First-principles data

1. transition state of the gas-phase silylation Ti(CH3)2Cp2 + Si2H6 → Ti(SiH3)(CH3)Cp2 + SiH3CH3, reaction path with 2S+1 = 1: ωB97X-D3(BJ) distance between the Ti and C atoms of the bond being broken 2.44 Å, MBO(Ti–C) for the breaking bond 0.49, interatomic distance of the Si–Si bond undergoing cleavage 3.28 Å, Mayer bond-order index for the dissociating Si-Si bond 0.25, distance between the Ti and Si atoms of the bond being made 4.25 Å, Mayer bond order of the developing titanium–silicon bond 0.07
2. the gas-phase protolysis Ti(N(CH3)2)3Cp + N2H4 → Ti(N(CH3)2)3(NH2NH) + CpH: ωB97X-D3(BJ) r(Ti–C) of the reacting bond in the first reactant 2.39 Å, Mayer bond order of the reacting Ti-C bond in the first reactant 1.74, Hirshfeld charge q_Ti in reactant 1 0.44 e, H–N bond length (reacting bond, second reactant) 1.02 Å, H–N Mayer bond order in the second reactant (reacting bond) 0.99